DFT results

When CuCs<sub>5</sub>Sb<sub>2</sub> (R-3m, No. 166) is calculated with DFT (PBEsol), the single-crystal elastic constant C13 is 4.45 GPa, the single-crystal elastic constant C33 is 36.24 GPa, the single-crystal elastic constant C44 is 3.03 GPa, the ν<sub>H</sub> is 0.343, the polycrystalline longitudinal sound velocity is 2.109 km/s and the v<sub>t</sub> (polycrystal) is 1.030 km/s. When Ca<sub>2</sub>Sr<sub>5</sub> (C2/m, No. 12) is calculated with HSE06 hybrid DFT, the N(E) within ~0.2 eV of E<sub>F</sub> is 1.094 states/eV per atom.